{"formula": "orthorhombic Mo8W3Ta", "sg": "Immm", "case": "(001)-oriented surface, 9.4 Å film", "xc": "MS-B86bl", "remark": "doubtful: it includes the strain energy of another functional's geometry", "surface energy [J m-2]": 3.6}
{"formula": "trigonal GaAg2Mg6", "sg": "P-3m1", "case": "neutral Ga-on-Ag antisite defect (Ga_Ag), 36-atom cell", "xc": "DFT (LDA)", "DOS within ~0.4 eV of EF [states/eV per atom]": 0.298}
{"formula": "TaWV2Se8", "sg": "Imm2", "case": "Sb substituting for V, 1 in 4", "xc": "r²SCAN+D3(BJ)-ATM", "DOS within ~0.4 eV of EF [states/eV per atom]": 0.391, "degree of spin polarisation around EF [%]": 9.84, "M_tot per cell [Bohr magnetons]": 3.751, "highest spin magnetic moment among all atomic sites [Bohr magnetons]": 1.339}
{"formula": "cubic Sn3La4", "sg": "I-43d", "case": "Al incorporated on the Sn sublattice (Al_Sn), 1 in 12", "xc": "DFT-HSE06", "substitution energy [eV]": 1.8}
{"formula": "ferroelectric LiTaO3", "sg": "R3c", "case": "Te substituting for Ta, 12.5% Te", "xc": "DFT-PBEsol", "remark": "doubtful", "M_tot per cell [Bohr magnetons]": 0.407, "highest spin magnetic moment among all atomic sites [Bohr magnetons]": 0.065}
{"formula": "rhombohedral Mo6V", "sg": "R-3m", "case": "neutral vacancy on the vanadium sublattice (v_V), 28-atom cell, Mo-rich", "xc": "DFT-PBEsol", "remark": "doubtful", "defect formation enthalpy ΔHf [eV]": 3.3}
{"formula": "rhombohedral ordered In0.8Ga0.2As", "sg": "R3m", "case": "(11-20)-oriented surface, 8.5 Å film", "xc": "DFT-HSE06", "theoretical Eg [eV]": 1.5, "measured": "In0.8Ga0.2As (alloy, F-43m): band gap 0.51 eV (film, 300 K, direct, epitaxial single crystal on (100) GaAs, n = 1e17 to 1e18 cm-3, electroreflectance)"}
{"formula": "tetragonal Al11Hf5", "sg": "P4mm", "case": "neutral vacancy on the Al sublattice (V_Al) (site 4 of 7), 32-atom cell, Hf-rich", "xc": "DFT-PBEsol", "defect formation enthalpy ΔHf [eV]": 1.3}